According to DFT-r2SCAN, ZrTa2P in Cmcm has a ρλ along the worst axis of 17.8 ×10⁻¹⁶ Ω m². According to DFT-r2SCAN, Sc3MgFe in Pmma has a ⟨q_Bader⟩(Sc) of 1.05 e and a ⟨q_Bader⟩(Fe) of -2.61 e.